DFT results

r2SCAN molecular dynamics gives one impact of a neutral 5 eV F atom on adsorbate-free Ru(0001) (0° off normal, aimed 0.1 Å from the uppermost Ru, initial line of flight 0.10 Å from top Ru and 1.48 Å from Ru at depth 2.0 Å, T_sub = 0 K, depth w.r.t. the uppermost host atom (+ below, − above)) (remark: the total energy wasn't well conserved; one trajectory, not a mean) a PE gain (t = 82.4 fs) of 2.32 eV. LAK on r2SCAN geometries predicts that a Zn atom (neighbours O at 1.90, 1.94 and 2.07 Å; nearest metal Zn at 2.76 Å; 1.7 Å from the defect) at an O vacancy (charge +1; the missing O was bonded to 1 In and 3 Zn; nearest metals Zn at 1.7 Å, Zn at 1.7 Å, Zn at 1.9 Å, In at 2.4 Å and Ga at 3.6 Å) in a-InGaZnO (In:Ga:Zn = 1:1:4) (remark: a learned potential made the glass; this form is never the stable one in HSE06) has a s contribution to the local spin moment in the PAW sphere of 0.012 electrons, a p-electron spin moment of the atom within its PAW sphere of 0.028 electrons and a d spin density integrated over the atom's PAW sphere of 0.021 electrons. RPBE + harmonic transition-state theory on rescaled r2SCAN geometries and vibrations predicts that C migration by the interstitial mechanism in TaN (P-6m2) (at rest C takes a site of N and pushes that atom out, in the fastest direction, within the (001) plane, under 1 bar each of CH4 and H2, as if the solution stayed dilute and no compound formed) (remark: not checked against measurements; a lower path may have been missed) has a log₁₀ of the permeability Φ (atoms m⁻¹ s⁻¹) at 100 °C of -92.7, a log₁₀ of the permeability Φ (atoms m⁻¹ s⁻¹) at 400 °C of -38.9 and a log₁₀ of the permeability Φ (atoms m⁻¹ s⁻¹) at 800 °C of -13.7. HSE06-D3(BJ)//r2SCAN+rVV10 predicts that the reaction Zn* + 2 F* + CH4(g) → Zn vacancy + ZnF(CH3)(g) + HF(g) at a top Zn atom (originally bonded to 4 F and 1 O) on fluorinated wurtzite ZnO(10-10) with 11.9 F/nm² (periodic surface cell, 1.34 nm² in area) (remark: r2SCAN+rVV10 missed its lab check on which materials etch; the surface is metastable, as it has a lower form) has an overall reaction energy per atom removed of 3.14 eV. DFT (PBEsol) predicts that perovskite SrTiO3 with 1 Hf for Ti in 4 formula units (stress-free, space group P1, pseudocubic axes a ≤ b ≤ c) (remark: not checked against measurements; omits the quantum motion that keeps real SrTiO3 non-polar; includes local shifts around the defects) has an average Ti polar off-centering along a of 0.042 Å, a b component of the average Ti polar displacement of 0.043 Å and an average c-axis polar displacement of titanium atoms of 0.088 Å. PBE0-D3(BJ)/SMD//B3LYP-D4 gives NH3-induced Si–Si bond scission in the silicon model cluster SiH2(SiH3)–SiH3 in the aqueous phase (3 additional explicit water molecules, 1 M etchant, direct pathway without adduct formation) (remark: this method missed its lab check) a Gibbs free energy of association of the separated reactants into the reactant complex at 25 °C of 31.4 kJ mol⁻¹, a Gibbs energy at 25 °C of transition state 1 (Si–N formation with Si–Si scission) with respect to the infinitely separated reactants of 141.9 kJ mol⁻¹, a Gibbs free energy of the intermediate (bond cleaved, new group on the central atom) relative to the separated reactants at 25 °C of 139.7 kJ mol⁻¹, a G_rel of the 2nd TS (2 H transfers, T = 25 °C, zero at isolated reactants) of 145.7 kJ mol⁻¹ and a free energy of the product complex with respect to the isolated reactants at 25 °C of -3.4 kJ mol⁻¹. rev-vdW-DF2 predicts that the dissociation of adsorbed MoOF3 into adsorbed MoOF2 and F on O-precovered Mo(110) (10.7 O atoms per nm²) (slab area 1.12 × 10⁻¹⁴ cm² per cell) (remark: this method puts whole depositions too far uphill; the layer rearranges into a higher form than its reference, and a lower one may exist; an adsorbed state may be short-lived; the layer has a lower arrangement that the search missed) has a reaction energy with each species adsorbed separately of -0.20 eV. r2SCAN-D4/SMD//B3LYP-D4 predicts that Ga-P bond breaking by OH⁻(aq) in GaP modeled as a GaCl2(H2O)-PH2 cluster (microsolvated by 3 additional H2O, c(etchant) = 1 mol/L, bond hydrolysis) (remark: this method missed its lab check; includes the metal's uptake of water; the metal may hold too few waters) has a Gibbs free energy of association of the separated reactants into the reactant complex at 25 °C of -64.8 kJ mol⁻¹, a free-energy barrier from the separated reactants for Ga–O bond formation and Ga–P bond cleavage with hydrogen transfer at 25 °C of 38.2 kJ mol⁻¹ and a free energy of the product complex with respect to the isolated reactants at 25 °C of -68.5 kJ mol⁻¹. HSE06 hybrid DFT gives a Ga vacancy containing extra H near the interface of amorphous HfO2 on amorphous InGa3Zn2O8 (3.0 Å deep in a-InGa3Zn2O8, measured from interface 1) (remark: one site in one model; the passivant doesn't stay bonded at the defect; the defect moves or rebonds away from this site) a net spin magnetic moment in charge state +3 of 1 Bohr magnetons, a minimum bond length at the H atom (H–O bond), charge state +3 of 0.968 Å, an atomic charge of H in the intrinsic atomic orbital basis, charge state +3 of 0.39 e and a largest Hirshfeld-projected spin on any one atom, an O atom, charge state +3 of 0.44 Bohr magnetons. PBEsol ΔSCF on r2SCAN+rVV10 geometries predicts that a C atom (in C12H15HfO; bonded to 3 C and Hf; one of 2 alike) of the adsorbed product of the step O-Hf(MeCp)2(OMe)* + H2O + H2O → O-Hf(MeCp)2(OH)* + MeOH + H2O (earlier: Hf(MeCp)2Me(OMe) binds at O-H and loses Me as CH4) on α-cristobalite SiO2 (101) with silanol number αOH = 4.9 nm⁻² (single silanols) (adsorption density 0.61 nm⁻²) (remark: its lab check passed, but had no case like this; the product may have lower forms) has an EB(C 1s) (adsorbate-free surface E_vac = 0, calibrated to one experimental line) of 290.59 eV. rev-vdW-DF2 predicts that Co(CH3CH(CH2)NC(CH3)NCH(CH3)CH3)(iPr-amd) adsorbed on Co/Si-terminated CoSi(100) (iPr-amd: N,N'-diisopropylacetamidinate) has a net atoms-in-molecules (AIM) charge of the adsorbate of -1.64 e, a change in work function due to adsorption of one adsorbate per 1.56 nm² of -1.47 eV and a largest harmonic frequency of the adsorbed species of 3068 1/cm. PBE0-D3(BJ)//ωB97X-D3(BJ) predicts that the gas-phase dissociative ionization e⁻ + CF → C + F⁺ + 2 e⁻ (remark: not checked against measurements) has an Eth (thermochemical, 0 K) of 23.18 eV. ωB97M-V//ωB97X-D3(BJ) gives the gas-phase dissociation IrMe(CO)4 → IrMe(CO)3 + CO (remark: not checked against measurements) an energy required to break the bond at T = 0 K of 0.83 eV. r2SCAN+rVV10 predicts that an unsupported 2-cation-layer HfO2 (-111) slab cleaved from the monoclinic P21/c phase (after in-plane lattice relaxation, areas referred to the as-cut slab, bare surfaces) (remark: not checked against measurements) has a ⟨d_bond⟩ in cation layer 1 from the surface (both faces averaged) of 2.093 Å. HSE06 hybrid DFT predicts that an oxygen divacancy (V_O–V_O) in beta-Ga2O3 (O sites with 3 Ga ligands, mean bond length 1.91 Å, and 3 Ga ligands, mean bond length 1.87 Å, net spin moment 1 μB when the charge is +1 and 0 μB when it is 0, metastable geometry at charge 0) (remark: one charge is never the lowest (negative U); such values missed their lab check) has a lattice relaxation energy in charge state +1, starting from the relaxed structure of charge state 0 of 1.14 eV, a dimensionless Huang–Rhys coupling constant S for the defect relaxing in charge state +1 from its charge 0 geometry of 42, a ħω_eff, charge state q = +1, along the +1/0 configuration coordinate of 22 meV, a lattice relaxation energy in charge state 0, starting from the relaxed structure of charge state +1 of 1.12 eV, a dimensionless Huang–Rhys coupling constant S for the defect relaxing in charge state 0 from its charge +1 geometry of 40 and a ħω_eff, charge state q = 0, along the +1/0 configuration coordinate of 23 meV. r2SCAN + T-matrix and Boltzmann transport predicts that a C-for-Ge substitution (C_Ge) in zinc-blende Ge0.5Si0.5 (ordered approximant, 1×10²⁶ neutral defects/m³) (remark: this method missed its lab check; the real, disordered material conducts heat much less well) has a defect contribution to the mean phonon scattering rate at 0.5 THz of 0.0079 ns⁻¹, a defect contribution to the mean phonon scattering rate at 1 THz of 0.13 ns⁻¹, a defect contribution to the mean phonon scattering rate at 1.5 THz of 0.70 ns⁻¹, a defect contribution to the mean phonon scattering rate at 2 THz of 2.8 ns⁻¹, a defect contribution to the mean phonon scattering rate at 3 THz of 31 ns⁻¹ and a defect contribution to the mean phonon scattering rate at 4 THz of 97 ns⁻¹.